{"compound": "alpha-quartz silicon dioxide", "space_group": "P3_221", "system": "defect pair of a substitutional C impurity at the O site and F at an interstitial site, charge 0, spin 1/2, about C1 symmetry, nucleus: O with 2 Si at 1.61 to 1.62 Å, 2.74 Å from the atom with the most spin", "method": "DD-PBE0 on HSE06 geometries", "¹⁷O Fermi contact term [MHz]": -9.27, "electron–nuclear dipolar coupling constant T for ¹⁷O (A∥ = A_iso + 2T) [MHz]": -2.04, "quadrupolar coupling constant χ of oxygen-17 [MHz]": -5.25, "local spin population from Voronoi analysis [electrons]": 0.012}
{"compound": "gaseous OsH3", "system": "name: osmium trihydride", "method": "CCSD(T)//ωB97X-D3(BJ)", "remark": "not checked against measurements", "IE_v [eV]": 8.68, "adiabatic ionization energy [eV]": 8.41, "E(neutral) − E(anion) with both at the neutral equilibrium geometry [eV]": 0.95}
{"compound": "hydrogen-decorated oxygen vacancy close to the a-Al2O3/bixbyite-In2O3(001) interface", "system": "located in bixbyite-type In2O3 at a distance of 7.3 Å from interface 1", "method": "DFT-r2SCAN", "remark": "one site in one model; not checked against measurements", "Eb(H) at constant q = +1 (vs. free H atom, Eb > 0 means bound) [eV]": 3.01, "H binding energy relative to the gas-phase atom (positive when bound, electron chemical potential at the CBM of bixbyite In2O3) [eV]": 2.79}
{"compound": "amorphous In2O3", "system": "O atom (neighbours In at 2.07 Å (which has 4 O), In at 2.11 Å (5 O), In at 2.17 Å (6 O); 2.59 Å from the defect) at an O vacancy holding one H (charge +1; as H on metal; the missing O was bonded to 3 In; nearest metals In at 1.9 Å, In at 2.3 Å, In at 2.4 Å, In at 3.4 Å and In at 4.0 Å)", "method": "DFT-r2SCAN", "remark": "not checked against measurements; a learned potential made the glass; without the cell's charged background, about 0.2 eV higher per unit of positive charge; with the core hole its sign may differ", "O 1s binding energy shift in the initial-state approximation, relative to the O mean in the pristine film [eV]": -0.04, "initial-state oxygen 1s core-electron binding energy minus that of the same atom without the defect [eV]": 0.56}
{"compound": "formation of [Hg(C6H5N3)(OH)(H2O)]⁺ from [Hg(H2O)6]²⁺ and C6H4N3⁻ with release of 4 H2O in aqueous solution", "system": "ligand, in any protonation state: benzotriazole", "method": "ωB97M-V/SMD//B3LYP-D4 with 12 explicit outer waters", "remark": "this method missed its lab check; the method's mean absolute error on like measurements is 1.8 log units", "log10 of the complex formation constant at 25 °C": 8.4, "ΔrG° at 25 °C [kJ mol⁻¹]": -48.2}
{"compound": "reaction cyclo[CCCHCHCH]* → CHCHCHCC* on Al-terminated RuAl(100) precovered with 5.6 Cl per nm²", "system": "periodic surface cell of 1.07 square nanometres", "method": "harmonic transition-state theory on RPBE//rev-vdW-DF2", "remark": "the layer rearranges into a higher form than its reference, and a lower one may exist; the search may have missed a lower arrangement of the layer", "log10 of the forward rate coefficient in s⁻¹ at 200 °C": -2.8, "log10 of the forward rate coefficient in s⁻¹ at 300 °C": 0.1, "log10 of the forward rate coefficient in s⁻¹ at 400 °C": 2.1}
{"compound": "Si(111) with one H on each top Si atom", "system": "etch step (*Si)2SiF2 + F(g) → (*Si)SiF3 + *Si• (F• breaking the Si-Si back bond; once the site has reacted with 1 HF), in-plane supercell area: 1.15 nm2", "method": "RPBE//r2SCAN+rVV10", "remark": "not checked against measurements; the path was followed in a higher electronic state", "reaction energy relative to the separated reactants [eV]": -3.75}
{"compound": "baddeleyite-type hafnia", "system": "substitutional C impurity at the O site, oxygen site having 3 hafnium neighbours, mean distance 2.08 Å, excess of spin-up over spin-down worth 1 μB at charge +1 and 0 μB at charge 0, charge 0 relaxed to a metastable form", "method": "DFT-HSE06", "remark": "it has rearranged away from the named sites; one charge is never the lowest (negative U); such values missed their lab check", "PL FWHM (0 K, electron capture, initial charge +1) [eV]": 0.42}